Crystal  Space group  Theory  Result
Sc6NiRu  I4/mmm  DFT-r2SCAN  magnetic moment 0.50 μB per atom
orthorhombic KGdThTe6  Amm2  r²SCAN+rVV10  formation energy per atom -1.21 eV atom⁻¹
triclinic CdIBr2  P-1  r²SCAN+rVV10  hole mass 11° off the a-axis 1.3 m₀; hole effective mass mh* at 11° from [010] 3.6 m₀; mh* (⊥ ab plane) 34 m₀
monoclinic RhPdGa2  C2/m  DFT-r2SCAN  average atomic basin volume of rhodium from Bader analysis 16.6 Å^3; average atomic basin volume of palladium from Bader analysis 16.6 Å^3; average atomic basin volume of gallium from Bader analysis 11.6 Å^3